SnHfS2Se2 in Pm, No. 6, biaxially strained by +2.4% in the (100) plane by PBE+D3(BJ) -> E_strain 8.610 meV atom⁻¹, average of the two in-plane principal stresses (tension taken as positive) 2.330 GPa
hafnium zirconium niobium oxide (Hf2ZrNbO8) in Pmm2, No. 25, biaxially strained by +1.2% in the (010) plane by LDA -> E_strain 3.077 meV atom⁻¹, average of the two in-plane principal stresses (tension taken as positive) 4.072 GPa
TiCd2GeO6 in R3, No. 146, biaxially strained by +2% in the (0001) plane by SevenNet-0 (machine-learned potential) -> E_strain 9.090 meV atom⁻¹, average of the two in-plane principal stresses (tension taken as positive) 5.962 GPa
gallium aluminum phosphide (Ga2AlP3) in I-4m2, No. 119, biaxially strained by -1.6% in the (001) plane by r2SCAN -> E_strain 5.089 meV atom⁻¹, average of the two in-plane principal stresses (tension taken as positive) -2.461 GPa
ordered Hg0.25Zn0.75S0.75Te0.25 in Cm, No. 8, uniaxial strain ε = -0.75% along [001] by HSE06+D3(BJ)-ATM (remark: doubtful: it includes the strain energy of another functional's geometry) -> E_strain -0.174 meV atom⁻¹
WTi3O8 in C2/m, +2% biaxial strain in the (001) plane by PET-OMat-S (machine-learned potential) -> E_strain 7.750 meV atom⁻¹, average of the two in-plane principal stresses (tension taken as positive) 5.635 GPa
ordered Ba0.5Sr0.5ZrO3 in Cmcm, No. 63, biaxially strained by -1.6% in the (001) plane by PBE -> E_strain 7.044 meV atom⁻¹, average of the two in-plane principal stresses (tension taken as positive) -4.699 GPa
titanium aluminum nitride (Ti4AlN3) in P63/mmc, No. 194, biaxially strained by +2% in the (0001) plane by WC -> E_strain 12.63 meV atom⁻¹, average of the two in-plane principal stresses (tension taken as positive) 8.854 GPa
ordered In0.5Al0.5YN2 in P3m1, No. 156, biaxially strained by -1% in the (0001) plane by CHGNet 0.3.0 (machine-learned potential) -> E_strain 1.445 meV atom⁻¹, average of the two in-plane principal stresses (tension taken as positive) -1.474 GPa
FeCoPtNi in Pmmm, +1.2% biaxial strain in the (010) plane by PET-OMat-S (machine-learned potential) -> E_strain 2.331 meV atom⁻¹, average of the two in-plane principal stresses (tension taken as positive) 2.478 GPa
SiGe in P3m1, +3.6% biaxial strain in the (0001) plane, other dimensions held by Tersoff (force field) -> E_strain 34.69 meV atom⁻¹, average of the two in-plane principal stresses (tension taken as positive) 6.711 GPa
CdZn3O4 in Amm2, +1% biaxial strain in the (001) plane, other dimensions held by PBE -> E_strain 1.775 meV atom⁻¹, average of the two in-plane principal stresses (tension taken as positive) 2.324 GPa
HfGeSi2O8 in I-4m2, No. 119, biaxially strained by -2% in the (001) plane by MACE-MPA-0 (machine-learned potential) -> E_strain 10.39 meV atom⁻¹, average of the two in-plane principal stresses (tension taken as positive) -8.469 GPa
8H-zinc sulfide in P63mc, No. 186, under biaxial strain of -4.5% in the (0001) plane, other dimensions fixed by Stillinger-Weber (force field) -> E_strain 81.21 meV atom⁻¹, average of the two in-plane principal stresses (tension taken as positive) -20.36 GPa
ordered HgSe0.25Te0.75 in R3m, No. 160, uniaxial strain ε = +1% along [0001] by PBE -> E_strain 0.525 meV atom⁻¹, uniaxial normal stress (compression negative) 0.495 GPa
pretulite (scandium phosphate), uniaxial strain ε = -1.5% along [110] by PET-OMat-S (machine-learned potential) -> E_strain 0.812 meV atom⁻¹, uniaxial normal stress (compression negative) -1.607 GPa